First-principles data

| formula | symmetry | method | wavelength of the dip in reflectivity [nm] | reflectance at the dip minimum [%] |
|---|---|---|---|---|
| Hf2MoAu | P4/mmm | r2SCAN | 580 | 46 |
| LiTi2O4 | P2/m | r2SCAN+U | 660 | 7 |
| La4RhAgAu2 | R-3m | r2SCAN | 740 | 45 |
| Y4SnSb3 | Pm-3m | r2SCAN+rVV10 | 540 | 33 |
| MgTiAg2 | Fm-3m | r2SCAN | 430 | 42 |
| Y2Ir2Si2C | C2/m | r2SCAN | 580 | 38 |
| BaAgAuBi2 | P2_1/m | r2SCAN+rVV10 | 550 | 45 |
| Y3RhIn5 | P-62m | r2SCAN | 500 | 47 |